Computed values

Compound, Case, Functional, Remark, Ground-state intrinsic atomic orbital (IAO) charge on the silicon atom [e]
4H-SiC(1-100)/SiO2 interface structure, Si atom (bonded to 3 C at 1.79 to 1.81 Å; 2.0 Å from the defect's centre; 1.5 Å into the 4H-SiC from the interface) at an O vacancy (charge +2; 0.3 Å into the amorphous SiO2 from the interface) in a stack, HSE06, one small model of the interface, 1.19